{"formula": "Be2Ni2CoHo", "sg": "#65", "case": "(001) surface", "xc": "DFT-r2SCAN", "E_surf [J m⁻²]": 2.15}
{"formula": "Ir5TiSi", "sg": "#123", "case": "(112) surface", "xc": "DFT-r2SCAN", "E_surf [J m⁻²]": 2.41}
{"formula": "Hf6PtAlSb", "sg": "P-6", "case": "(11-21) surface", "xc": "DFT-r2SCAN", "E_surf [J m⁻²]": 1.84}
{"formula": "Pd5Mg2P2", "sg": "#123", "case": "(113) surface", "xc": "DFT-PBEsol", "E_surf [J m⁻²]": 1.37}
{"formula": "Tl2Ge2O7", "sg": "Fd-3m", "case": "(211) surface", "xc": "DFT-r2SCAN", "E_surf [J m⁻²]": 1.15}
{"formula": "T2-Ta5SiB2", "case": "(100) surface", "xc": "DFT-r2SCAN", "E_surf [J m⁻²]": 3.43}
{"formula": "CuBeAlSi2S7", "sg": "P31", "case": "(11-20) surface", "xc": "DFT-r2SCAN", "remark": "may be polar", "E_surf [J m⁻²]": 0.47}
{"formula": "TlSe", "sg": "Fm-3m", "case": "(111) surface", "xc": "r2SCAN+rVV10", "E_surf [J m⁻²]": 0.39}
{"formula": "V4N", "sg": "#152", "case": "(01-13) surface", "xc": "DFT-r2SCAN", "E_surf [J m⁻²]": 2.66}
{"formula": "Cr4Mn3Zn2SbS8", "sg": "#157", "case": "(10-11) surface", "xc": "DFT-r2SCAN", "E_surf [J m⁻²]": 0.57}
{"formula": "PbHg3CdZn4Sn3O16", "sg": "P2", "case": "(001) surface", "xc": "DFT-r2SCAN", "remark": "may be polar", "E_surf [J m⁻²]": 0.90}
{"formula": "Y3Zr3NiSb2", "sg": "P-62m", "case": "(21-30) surface, no spin", "xc": "DFT-PBEsol", "E_surf [J m⁻²]": 1.29}
{"formula": "BeCuLaSi2S7", "sg": "#144", "case": "(10-10) surface", "xc": "DFT-r2SCAN", "E_surf [J m⁻²]": 0.39}
{"formula": "Ti3P", "sg": "#86", "case": "(210) surface", "xc": "DFT-r2SCAN", "E_surf [J m⁻²]": 2.10}
{"formula": "NbW9", "sg": "P2/m", "case": "(011) surface", "xc": "DFT-r2SCAN", "E_surf [J m⁻²]": 3.72}
{"formula": "Y3Ni2RuAl3", "sg": "P-62m", "case": "(10-10) surface, no spin", "xc": "DFT-r2SCAN", "E_surf [J m⁻²]": 1.51}
{"formula": "Zr3MgN", "sg": "#63", "case": "(001) surface", "xc": "DFT-r2SCAN", "E_surf [J m⁻²]": 1.59}
{"formula": "Sn3Zn4Hg4PbO16", "sg": "#3", "case": "(001) surface", "xc": "DFT-r2SCAN", "remark": "may be polar", "E_surf [J m⁻²]": 1.00}
{"formula": "NbTaN2", "sg": "#187", "case": "(10-12) surface", "xc": "DFT-r2SCAN", "E_surf [J m⁻²]": 3.19}
{"formula": "ZrN", "sg": "#194", "case": "(10-11) surface", "xc": "DFT-r2SCAN", "E_surf [J m⁻²]": 2.27}
{"formula": "Ta2Ti2CuSr2NaO12", "sg": "#86", "case": "(112) surface", "xc": "DFT-r2SCAN", "E_surf [J m⁻²]": 1.23}
{"formula": "AlScYLaO6", "sg": "#7", "case": "(100) surface", "xc": "DFT-r2SCAN", "E_surf [J m⁻²]": 1.48}
{"formula": "Ru6TiSi5", "sg": "#65", "case": "(100) surface", "xc": "DFT-r2SCAN", "E_surf [J m⁻²]": 1.87}
{"formula": "Sn7In15Mg9BiN32", "sg": "#8", "case": "(310) surface", "xc": "DFT-r2SCAN", "E_surf [J m⁻²]": 1.52}
{"formula": "Ir3ErB2", "sg": "#191", "case": "(20-21) surface", "xc": "DFT-r2SCAN", "E_surf [J m⁻²]": 2.06}
{"formula": "NbV2W7", "sg": "P2/m", "case": "(010) surface", "xc": "DFT-r2SCAN", "E_surf [J m⁻²]": 3.27}
{"formula": "Ga2Hf4N", "sg": "#123", "case": "(001) surface", "xc": "DFT-r2SCAN", "E_surf [J m⁻²]": 1.93}
{"formula": "Zr3P", "sg": "P42/n", "case": "(101) surface", "xc": "DFT-r2SCAN", "E_surf [J m⁻²]": 1.88}
{"formula": "PtHf6Sb2", "sg": "#189", "case": "(10-11) surface", "xc": "DFT-r2SCAN", "E_surf [J m⁻²]": 1.86}
{"formula": "SnInPt4", "sg": "#26", "case": "(130) surface", "xc": "DFT-r2SCAN", "E_surf [J m⁻²]": 1.16}
{"formula": "Ga2Ir3Lu", "sg": "#191", "case": "(10-11) surface", "xc": "DFT-PBEsol", "E_surf [J m⁻²]": 1.79}
{"formula": "Ta2Ga2CuLa2NaO12", "sg": "#86", "case": "(001) surface", "xc": "DFT-r2SCAN", "remark": "may be polar", "E_surf [J m⁻²]": 1.26}